DFT results

Crystal & Space group & System & Theory & Remark & Result & measured \\
\hline
Ag$_2$SbS$_3$ & Imm2, orthorhombic & - & HSEsol & doubtful: it relaxed to a cell whose proportions differ from the given one's by over 8% & bulk modulus 50 GPa & - \\
HfRuRhGa & F$\bar{4}$3m, cubic & - & LDA (VWN) & - & density of states within about 0.2 eV of the Fermi level 0.097 states/eV per atom & - \\
BaZnNiGa & R3m, rhombohedral & - & HSE06 & - & formation energy -0.29 eV per atom & - \\
CsKCd2P2 & P-3m1 & - & r2SCAN & - & electron effective mass 0.08 electron masses & - \\
Ti$_2$TaZrN$_4$ & I4/mmm, tetragonal & - & PBEsol & - & bulk modulus 304 GPa & - \\
Sc$_4$TiVCo$_6$ & C2/m, monoclinic & - & PBEsol & - & magnetic moment 0.17 μB per atom & - \\
CoPtH$_6$ & R$\bar{3}$, rhombohedral & - & r2SCAN & - & density of states within about 0.2 eV of the Fermi level 0.073 states/eV per atom; spin polarisation near the Fermi level 99.93 %; largest spin moment on one atom 0.906 μB & - \\
CrPb$_2$ & I4/mmm, tetragonal & - & LDA & not the ground state & volume 23.1 Å³ per atom & - \\
LiSb$_3$O$_4$Cl$_2$ & Amm2, orthorhombic & +2% equibiaxial strain in (100) & AM05 & - & volume 17.0 Å³ per atom & - \\
MgZn$_3$Se$_3$Te & Amm2, orthorhombic & - & DD-r²SCANH & - & calculated band gap 2.65 eV & - \\
Mg7HgO8 & R-3m & - & r2SCAN & - & volume 9.9 Å³ per atom & - \\
Sr$_2$CaTe$_3$ & P$\bar{3}$m1, trigonal & - & PBEsol & - & elastic Debye temperature 221.6 K & - \\
BaSrIr$_4$Ge$_4$ & Cmmm, orthorhombic & - & r2SCAN & - & volume 20.1 Å³ per atom & - \\
Ag$_2$CdGeSe$_3$Te & Cm, monoclinic & +1.6% equibiaxial strain in (010) & PET-OMat-S (machine-learned potential) & - & volume 29.2 Å³ per atom & - \\
SrCaPt$_3$Zn & R3m, rhombohedral & +0.75% uniaxial deformation along [1$\bar{1}$00] & LDA & - & density of states within about 0.2 eV of the Fermi level 0.270 states/eV per atom; energy relative to the unstrained cell 0.596 meV/atom; uniaxial stress, positive in tension 1.394 GPa & - \\
InNi$_2$Sn & P4/mmm, tetragonal & - & PBEsol & - & bulk modulus 131 GPa & - \\
B$_2$PAs & P$\bar{4}$m2, tetragonal & pressurized to 4 GPa & LDA & without LO-TO splitting & highest zone-center phonon 788 cm⁻¹ & - \\
CsCa4P2As & P4/mmm & - & LDA & doubtful: it includes the strain energy of another functional's geometry & formation energy -0.92 eV per atom & - \\
SrBe$_2$P$_2$ & I4/mmm, tetragonal & - & r2SCAN & - & electron effective mass 0.60 electron masses & - \\
ordered PbGe$_{0.25}$Sn$_{0.75}$ & Cmm2, orthorhombic & +3.6% [001] uniaxial strain, lateral dimensions fixed & mBEEF & - & density of states within about 0.2 eV of the Fermi level 0.213 states/eV per atom & - \\
ordered Ga$_{0.25}$Al$_{0.75}$As & P$\bar{4}$3m, cubic & (001) biaxial strain, ε$_∥$ = +3%, ε$_⊥$ = 0 & PBEsol & - & calculated band gap 0.78 eV & unstrained Ga0.25Al0.75As (alloy, F-43m): band gap = 2.0 eV (300 K, indirect, Schottky barrier photoresponse) \\
Rh$_2$SnPb$_3$ & Pn$\bar{3}$m, cubic & - & r2SCAN & - & formation energy -0.15 eV per atom & - \\
CoBiS & Pmn2$_1$, orthorhombic & - & r2SCAN & without LO-TO splitting & highest zone-center phonon 325 cm⁻¹ & - \\
VInF$_3$ & Pm$\bar{3}$m, cubic & -1% equibiaxial strain in (111) & r2SCAN & - & volume 14.5 Å³ per atom & - \\